DFT results

At the the study of doping limits (r2SCAN+rVV10, against HSE06's band edges) level, Sr4As2O in I4/mmm shows a p-type doping limit above the valence-band top of -0.22 eV and a n-type doping limit below the conduction-band bottom of -0.46 eV.

At the the study of doping limits (r2SCAN, against HSE06's band edges) level, Te2O5 (tellurium pentoxide) in P21 shows a p-type doping limit above the valence-band top of 0.99 eV.

At the the study of doping limits (r2SCAN, against HSE06's band edges) level, CdGeN2 in Pna21 shows a p-type doping limit above the valence-band top of 1.43 eV and a n-type doping limit below the conduction-band bottom of -1.15 eV.

At the the study of doping limits (r2SCAN+rVV10, against HSE06's band edges) level, Sr4Ga2O6Te in I4/mmm shows a p-type doping limit above the valence-band top of -0.58 eV.

At the the study of doping limits (r2SCAN+rVV10, against HSE06's band edges) level, GeSi in P-6m2 shows a p-type doping limit above the valence-band top of -1.71 eV and a n-type doping limit below the conduction-band bottom of -0.59 eV.

At the the study of doping limits (r2SCAN, against HSE06's band edges) level, ZnGeF6 (zinc fluorogermanate) in R-3 shows a p-type doping limit above the valence-band top of 0.49 eV and a n-type doping limit below the conduction-band bottom of 0.35 eV.

According to the study of doping limits (r2SCAN+rVV10, against HSE06's band edges), Zn26SnTe27 in P3m1 has a p-type doping limit above the valence-band top of -0.84 eV and a n-type doping limit below the conduction-band bottom of 1.41 eV.

At the the study of doping limits (r2SCAN, against HSE06's band edges) level, MgZn2O3 in Cmc21 shows a p-type doping limit above the valence-band top of 0.14 eV and a n-type doping limit below the conduction-band bottom of -1.28 eV.